Computed values

| formula | space group | system | observed | method | calculated E_gap [eV] |
|---|---|---|---|---|---|
| c-boron nitride | - | uniaxial strain ε = -1.5% along [111] | unstrained BN (cubic, F-43m): band gap 6.0 eV | PBEsol+D3(BJ) | 4.27 |
| Lu₄Cu₄O₄SSe₃ | P4mm | in the La₄Cu₄O₄SSe₃ lattice | - | DD-RSH-CAM+SOC | 2.07 |
| lanthanum copper tin sulfide (LaCuSnS₃) | P2₁/m | under biaxial strain of -2% in the (001) plane | - | GGA-PBEsol | 1.21 |
| Hg6SSeTe4 | P3m1 | - | - | HSE | 0.00 |